First-principles data

1. MoWSnSe6 (Cm), on the lattice of SnWMoS6: DFT (r2SCAN) calculated bandgap energy 0.0 eV
2. AlWV4 (P4/mmm): r2SCAN+SOC density of electronic states g(E) within roughly 0.4 eV on either side of the Fermi level 0.907 states/eV per atom
3. GaPd2Mg6 (P-3m1): DFT (PBEsol) volume 18 A^3/atom
4. MoCaSrBaO6 (F-43m): DFT (r2SCAN) volume 14 A^3/atom
5. Mo2SSe2Te (P3m1): rVV10 ΔEf -0.4 eV atom⁻¹
6. In2Pt3W (P4/mmm), on the lattice of WNi3In2: DFT (PBEsol) density of electronic states g(E) within roughly 0.2 eV on either side of the Fermi level 0.525 states/eV per atom
7. AlZn2AgSe2S2 (Fmm2): DFT (r2SCAN) ρ 4.610 g/cc, avg. NN distance rNN 2.355 Å, cell parameter a 7.988 Å, unit cell dimension b 8.054 Å, cell parameter along the c axis 10.92 Å, average bond length from Se to its 4 closest atoms 2.479 Å
8. WCsBr6 (R-3m), +3% biaxial strain in the (0001) plane: DFT (r2SCAN) (remark: without LO-TO splitting) maximum zone-center phonon frequency (no LO-TO splitting) 228 cm⁻¹
9. Lu4Te3SeS3 (C2): DFT (r2SCAN) mh* (harmonic average over directions) 0.574 m0
10. InNaS2 (R3m): MS2 mh* (harmonic average over directions) 0.780 m0
11. V2MoO8 (Cmm2), -2.25% uniaxial strain along [010]: TASK calculated bandgap energy 1.7 eV
12. Al3InP3Sb (Pmm2), +3% biaxial strain in the (001) plane: r2SCAN+rVV10 energy relative to the unstrained structure 13.88 meV/atom, direction-averaged in-plane stress σip (positive for tension) 3.062 GPa
13. VZrS3Se (P3m1), on the lattice of ZrSnS3Se: r2SCAN+rVV10 calculated bandgap energy 0.0 eV
14. CdMg4SSe4 (I-4m2): DFT (r2SCAN) cell parameter a 4.200 Å, cell parameter along the c axis 29.49 Å, ρ 3.559 g/cc, avg. NN distance rNN 2.550 Å
15. SiGe (P-6m2): DFT (PBEsol) ΔE relative to the ZB phase 7.55 meV/atom
16. Al3GaN3As (Pm), +1.6% uniaxial strain along [100], other dimensions held: DFT-LDA density of electronic states g(E) within roughly 0.2 eV on either side of the Fermi level 0.076 states/eV per atom, energy relative to the unstrained structure 2.764 meV/atom, axial stress under uniaxial loading (tensile positive) 4.328 GPa
17. In3Ru2Ti3 (P-62m): PET-MAD-S 1.6 (machine-learned potential) lowest optical phonon frequency at Γ (imaginary shown as negative) 68.05 cm⁻¹
18. Fr2PBr5 (I4mm): r2SCAN+D3(BJ)-ATM ΔEf -1.4 eV atom⁻¹
19. GdAgTe2 (P-421m): r2SCANh net spin moment 0.0 Bohr magnetons per atom
20. MgCd2WO6 (R3), at 2.5 GPa: DFT (PBEsol) calculated direct gap Eg,dir 2.602 eV
21. Ti2PS2 (C2/m): r2SCAN+D3(BJ) calculated bandgap energy 0.0 eV
22. SnCSi3 (Cm): DFT (PBEsol) ΔEf 0.3 eV atom⁻¹
23. Li2H6SO3 (Amm2): r2SCAN+D3(BJ) calculated bandgap energy 3.7 eV
24. PtPdRu2O8 (Immm): DFT (r2SCAN) ΔEf -0.9 eV atom⁻¹